First-principles data

* GaN, B_Ga-Gaᵢ associate, charge 0, spin 1/2, about Cs symmetry, nucleus: B with 1 N at 1.32 Å and 2 Ga at 2.00 to 2.02 Å, part of the defect, 1.32 Å from the atom with the most spin: HSE06 (remark: in a test radical the isotropic part was over 25% off the all-electron value) isotropic hyperfine parameter a for ¹¹B -25.8 MHz, ¹¹B anisotropic hyperfine constant b (A∥ = a + 2b) 17.0 MHz
* h-BN in P63/mmc, C on N's site next to C on N's site, at the measured lattice, charge -1, spin 1/2, about C2v symmetry, nucleus: B with 2 N at 1.45 to 1.46 Å and 1 C at 1.48 Å, 1.48 Å from the atom with the most spin, mean of 2 alike: PBEsol on HSE06 geometries isotropic hyperfine parameter a for ¹¹B -7.98 MHz, ¹¹B anisotropic hyperfine constant b (A∥ = a + 2b) -1.80 MHz, boron-11 quadrupole coupling constant (QCC) 3.79 MHz, net unpaired spin inside the atomic Voronoi polyhedron 0.038 electrons
* 4H-SiC in No. 186, B_Si-Cl_C associate, 4H polytype, charge +1, spin 1/2, on the hexagonal site of C and the quasi-cubic site of Si, about C1 symmetry, nucleus: B with 3 C at 1.64 to 1.65 Å, part of the defect, 3.96 Å from the atom with the most spin: DD-PBE0 on HSE06 geometries isotropic hyperfine parameter a for ¹¹B 3.08 MHz, ¹¹B anisotropic hyperfine constant b (A∥ = a + 2b) 1.77 MHz, boron-11 quadrupole coupling constant (QCC) 4.09 MHz, net unpaired spin inside the atomic Voronoi polyhedron 0.026 electrons